DLPNO-CCSD(T)/CBS//B3LYP-D4 plus ωB97M-V/SMD solvation predicts that the aqueous-phase reaction HF + Si(OH)3(N(CH3)2) → CH3(NHCH3) + SiF(OH)3 (purely implicit solvation in pure water, undissociated molecules at 1 M) (remark: checked against only a few measurements; the continuum hydrates HF too weakly) has a ΔG of reaction (25 °C) of -97.5 kJ/mol.
CCSD(T)//ωB97X-D3(BJ) predicts that the gas-phase reaction e + Rh(OH) → Rh⁺ + OH + 2e (remark: not checked against measurements; an atom's spin-orbit lowering may be too small) has a thermochemical threshold at 0 K of 10.45 eV.
DD-PBE0 on HSE06 geometries predicts that a Fe atom occupying a Ga lattice site in monoclinic Ga2O3 (charge 0, spin 5/2, on the Ga site with 6 O at a mean 2.00 Å, about Cs symmetry, nucleus: Fe with 6 O at 1.96 to 2.12 Å, part of the defect and with the most spin) (remark: transition-metal guests' couplings missed their lab check; the orbital term is left out, and may be large) has a ⁵⁷Fe isotropic HFC constant of -21.2 MHz and a ⁵⁷Fe dipolar hyperfine parameter A_dip (A∥ = A_iso + 2A_dip) of 0.08 MHz.
r²SCAN + harmonic transition-state theory gives an O vacancy near the interface of amorphous HfO2 on amorphous In2O3 (0.3 Å into the amorphous In2O3 from interface 2, total charge +1, reaction: H in the O vacancy → the vacancy + H on a nearby anion) (remark: one path at one site in one model; the products have a lower arrangement; only H's modes are counted; no tunnelling; not checked against measurements) a hydrogen/deuterium rate ratio of the back reaction at 125 °C of 5.1 and a hydrogen/deuterium rate ratio of the back reaction at 400 °C of 2.6.
LAK on r²SCAN geometries gives an O atom (neighbours Zn at 1.93 Å (which has 4 O), In at 2.04 Å (4 O), In at 2.21 Å (5 O), In at 2.30 Å (5 O); 2.46 Å from the defect) at an O vacancy (charge +1; the missing O was bonded to 2 In and 1 Ga; nearest metals In at 1.7 Å, Ga at 2.0 Å, In at 2.3 Å, In at 3.0 Å and In at 3.4 Å) in amorphous oxide with a metal composition of In:Ga:Zn = 3:1:1 (remark: not checked against measurements; a learned potential made the glass; it may ionize in a larger cell; this form is never the stable one in HSE06) a ¹⁷O isotropic hyperfine coupling constant of -78.0 MHz, a principal ¹⁷O hyperfine coupling constant of smallest magnitude of -61.0 MHz, a ¹⁷O hyperfine coupling A_yy (intermediate-magnitude principal value) of -61.0 MHz and a ¹⁷O HFC tensor principal value of greatest magnitude of -112 MHz.
HSE06 on r²SCAN geometries predicts that B_Ga at an (a+c)-type threading mixed dislocation in GaN in No. 186 (slip vector 1/3⟨11-23⟩, slip plane (1-100), line sense [0001], minimum-energy core found, single defect in a cell 10.4 Å long along the line) (remark: the same calculation in r2SCAN missed its lab check in Si; may not be converged with the cell's size) has a defect–dislocation binding energy for q = 0, positive for attraction of 2.61 eV.
DD-r²SCAN gives a vacancy of Hf in HfO2 in Pca21 (net spin 1 μB at charge -1 and 0 μB at charge -2) (remark: such values missed their lab check) a lattice relaxation energy in charge state -1, starting from the relaxed structure of charge state -2 of 1.53 eV, a HR factor, q = -1, starting at the q = -2 geometry of 39, an effective phonon energy ħΩ in charge state -1, along the -1/-2 configuration coordinate of 35 meV, a lattice relaxation energy in charge state -2, starting from the relaxed structure of charge state -1 of 1.65 eV, a HR factor, q = -2, starting at the q = -1 geometry of 40 and an effective phonon energy ħΩ in charge state -2, along the -1/-2 configuration coordinate of 37 meV.
r2SCAN predicts that one hydrogen atom introduced into the amorphous Ru50Ta50 structure (in one cell, at the highest saddle of the easiest endless path, with nearby atoms Ru 1.74, Ta 1.88, Ta 1.90 Å away, without zero-point energy) (remark: this method missed its lab check on diffusion barriers; for H in metallic glasses such barriers are mostly above the measured ones; a learned potential made the glass) has an E_a,perm (per atom, vs. H2 gas) of 0.14 eV and an activation energy for diffusion of 0.60 eV.